* amorphous InGaZnO4, In atom (with a share of the trapped electrons; neighbours O at 2.21, 2.22, 2.22 and 2.25 Å; H at 1.97 Å; nearest metal In at 2.87 Å; 1.97 Å from the defect) at an O vacancy holding one H (charge -1; as H on metal; the missing O was bonded to 2 In and 1 Zn; nearest metals In at 2.0 Å, In at 2.1 Å, Zn at 2.4 Å, Ga at 2.8 Å and Ga at 2.9 Å): r2SCAN (remark: a learned potential made the glass; metals trap two of the electrons, and in HSE06 such forms are almost never as stable as charge +1) gain of s electrons in the atom's sphere (relative to the same atom without the defect) 0.05